Simulation summary

* aqueous [Fe(C6H4O2)2(H2O)2]⁻ ion, distorted octahedral, sextet, ligand bound by 4 phenolic O; ligand, in any protonation state: catecholate: B3LYP-D4/C-PCM with no outer waters shortest bond length from Fe to the ligand's phenolic O 1.986 Å, longest bond length from Fe to the ligand's phenolic O 1.994 Å, shortest bond length from Fe to water 2.228 Å, longest bond length from Fe to water 2.234 Å